| compound | symmetry | system | functional | remark | substitution energy [eV] |
|---|---|---|---|---|---|
| Ga6P5Sb | P3m1 | Zn substituting for Ga (site 3 of 6), 1 in 18 | r²SCAN | - | 0.4 |
| B5P3AsSb | R3m | sulfur replacing phosphorus (site 3 of 3), 1/12 substitution | PBEsol | - | 1.4 |
| AlB2As3 | I-4m2 | cadmium replacing aluminum, 1/9 substitution | LDA | doubtful: it includes the strain energy of another functional's geometry | 1.1 |
| spinel Ni2GeO4 | - | tantalum replacing germanium, 1/4 substitution | PBEsol | - | -2.6 |
| reidite (ZrSiO4) | I41/a | As substituting for O, 1 in 16 | r²SCAN | - | 9.4 |
| Cu2ZnSnS4 | I-42m | Hg substituting for Zn, 1 in 4 | r²SCAN | - | 1.6 |
| chalcopyrite CdSiAs2 | - | gold replacing cadmium, 1/10 substitution | vdW-DF-cx | doubtful: it includes the strain energy of another functional's geometry | 0.9 |
| Zr5Te4 | I4/m | vanadium replacing zirconium (12-fold site), 1/15 substitution | PET-OMAD-S (machine-learned potential) | - | 1.3 |
| BiFeO3 | R-3 | tin replacing bismuth, 1/8 substitution | vdW-DF-cx | doubtful: it includes the strain energy of another functional's geometry | -0.6 |
| TiMo3Se8 | Pmm2 | arsenic replacing selenium (site 3 of 4), 1/16 substitution | HSE06 | doubtful: it includes the strain energy of another functional's geometry | 1.7 |
| Ti9In3O2 | P-3m1 | niobium replacing titanium (13-fold site), 1/18 substitution | mBEEF | doubtful: it includes the strain energy of another functional's geometry | 0.2 |
| Sc6Si2C | Fm-3m | tungsten replacing scandium, 1/24 substitution | r2SCAN+SOC | doubtful: it includes the strain energy of another functional's geometry | 1.7 |
| Mg2CrMn3S8 | R-3m | arsenic replacing sulfur (next to 1 Mg and 3 Mn), 1/16 substitution | LDA | doubtful: it includes the strain energy of another functional's geometry | -1.0 |
| WTi2SiC4 | P3m1 | tantalum replacing tungsten, 1/4 substitution | optB86b-vdW | doubtful: it includes the strain energy of another functional's geometry | -1.3 |
| NiS2 | - | Pt substituting for Ni in a sheet, 1 in 8 | PET-OMat-S (machine-learned potential) | - | -0.1 |
| YSc3In3N7 | Cm | Hg substituting for In (site 2 of 3), 1 in 9 | LDA | doubtful: it includes the strain energy of another functional's geometry | 3.0 |